{"formula": "triclinic Na₃Fe₄O₈", "sg": "P1̄", "xc": "r2SCAN+U+rVV10", "crystal density [g/cc]": 4.18}
{"formula": "cubic FeNi₄Cd", "sg": "F4̄3m", "xc": "r2SCAN meta-GGA", "crystal density [g/cc]": 8.99, "energy relative to the most stable decomposition products [meV per atom]": 178, "atomization energy per atom [eV/atom]": 3.97, "N(EF) [per eV per atom]": 0.76}
{"formula": "Na3SnGe2P3", "sg": "Cm", "xc": "r2SCAN meta-GGA", "crystal density [g/cc]": 3.38, "energy relative to the most stable decomposition products [meV per atom]": 33, "atomization energy per atom [eV/atom]": 3.05}
{"formula": "triclinic Nd₈PaO₄(AsO₄)₇", "sg": "P1", "xc": "r2SCAN meta-GGA", "crystal density [g/cc]": 6.22, "energy relative to the most stable decomposition products [meV per atom]": 65}